Calculated properties

crystal & space group & case & theory & remark & result \\
\hline
Sc2S3 (scandium(III) sulfide) & C2/m, monoclinic & calculated at 600 K & r²SCAN & - & phonon thermal conductivity along the a axis 2.9 W/(m·K); b-axis lattice thermal conductivity 2.7 W/(m·K); c-axis phonon thermal conductivity kph 2.4 W/(m·K) \\
Sr10MgRu4O20 & I4/m & at 300 K & r²SCAN & - & median mean free path Λ of thermal energy carriers 39 nm; median group speed of heat-conducting phonon modes 3.4 km s⁻¹; median lifetime of heat-carrying phonons 9.7 ps \\
O6ScSr2Zr & C2/m, monoclinic & - & r²SCAN & has imaginary modes; without LO-TO splitting & highest phonon wavenumber at q = 0 (without LO–TO splitting) 750 cm⁻¹ \\
SrAgTeF & P4/nmm & - & r2SCAN + SOC & - & undoped a-axis Seebeck coefficient at 900 K -290 μV K⁻¹; c-axis Seebeck coefficient αc (undoped, T = 900 K) -1033 μV K⁻¹ \\
ordered Mg0.5Zn0.5O & P3m1, trigonal & - & r²SCAN & - & computed Eg of the non-polar reference phase 1.81 eV \\
In2O5Sn & Cmcm, orthorhombic & n-type conduction & HSE06 + SOC & - & (PF/τ)_max (300 K) 2.0 ×10¹⁰ W/(m K² s); (PF/τ)_max (600 K) 5.7 ×10¹⁰ W/(m K² s); (PF/τ)_max (900 K) 10 ×10¹⁰ W/(m K² s) \\
tetragonal Ge3Nb5 & - & - & r²SCAN & - & average linear thermal expansivity at T = 300 K 7.7 ppm/°C; mean αL (300–1000 K) 8.2 ppm/°C; mean linear CTE at 300 K (full QHA) 8.0 ppm/°C; electronic contribution to the CTE 0.1 ppm/°C; Gruneisen constant at 300 K 1.84; thermal pressure slope αV·KT at 300 K 4.3 MPa/K \\
Nb2Se4V & C2/m, monoclinic & - & r²SCAN & - & computed band gap 0.0 eV \\
InOCl (indium oxychloride) & Pmmn, orthorhombic & calculated at 300 K & r2SCAN+rVV10 & - & κL 7.7 W/(m·K); κL (isotopically pure) 7.7 W/(m·K); polycrystalline lattice thermal conductivity (100 nm grain size) 4.7 W/(m·K); lattice thermal diffusivity (D_lat) 4.2 mm²/s; isochoric volumetric heat capacity 1.83 MJ/(m³ K); heat-capacity-weighted mean anharmonic linewidth relative to frequency (%) 2.1 \\
Pt2Al3 & P-3m1 & - & r²SCAN & - & temperature coefficient of resistivity at 300 K 0.39 % per K; ρ(77 K) 0.77 uOhm cm; 8 nm wire resistivity at 300 K along the best of three axes 20 uOhm cm; 300 K current-weighted mean free path of conduction electrons 31 nm; Drude relaxation time at 300 K 26 fs; Wiedemann–Franz electronic thermal conductivity at 300 K 120 W/(m·K) \\
Ga4O8Sn & C2/m, monoclinic & n-type conduction & r2SCAN + SOC & - & 900 K Seebeck coefficient when doped to 1e+18 carriers per cubic centimeter -473 μV K⁻¹; 900 K Seebeck coefficient when doped to 1e+19 carriers per cubic centimeter -279 μV K⁻¹; 900 K Seebeck coefficient when doped to 1e+20 carriers per cubic centimeter -111 μV K⁻¹ \\
IrNb3O24P6 & R3, rhombohedral & - & r²SCAN & - & highest polar LO phonon frequency 1236 cm⁻¹ \\